{"compound": "Be2Mg2Se3S", "space_group": "Cm", "method": "DFT-PBEsol", "remark": "without LO-TO splitting", "highest optical phonon frequency at Γ [cm^-1]": 517}
{"compound": "MgZnHg2O4", "space_group": "P-1", "method": "DFT-PBEsol", "bulk elastic modulus [GPa]": 96}
{"compound": "Ti2Ta3WC3", "space_group": "P3m1", "method": "PET-OMAD-S (machine-learned potential)", "Voigt–Reuss–Hill shear modulus [GPa]": 100.6, "E_VRH [GPa]": 260.0, "c11 [GPa]": 406.9, "c12 [GPa]": 104.8, "c13 [GPa]": 120.2, "c33 [GPa]": 374.5}
{"compound": "HfNb3Mo2N6", "space_group": "P3m1", "method": "BEEF-vdW", "cell volume per atom [Å3/atom]": 10.7}